First-principles data

Within PBEsol, Cd2OTe [P3m1] is found to have a computed E_gap of 0.0 eV.
GeSc2Se2Te2 [I-4m2] was studied in PBE, where its computed E_gap equals 0.4 eV.
MgCdTe2 [P3m1] was studied in GW (G₀W₀@PBEsol), where its computed E_gap equals 2.2 eV.
Mg2SnSiN4 [I-4] (-2% (001) biaxial strain) was studied in vdW-DF-cx, where its computed E_gap equals 2.4 eV.
Within HSE06, Sc2GeSiO7 [Cm] is found to have a computed E_gap of 6.5 eV.
SrAl2PbO6 [P4/mmm] (on the lattice of BaAl2PbO6) was studied in r2SCAN+rVV10, where its computed E_gap equals 0.0 eV.
Within r2SCAN, PbS [Fm-3m] (on the lattice of BaS) is found to have a computed E_gap of 1.2 eV. When unstrained PbS (phase not stated) is measured, the band gap is 0.41 eV (bulk value).
Within PBEsol, TaVO5 [Cmcm] is found to have a computed E_gap of 0.9 eV.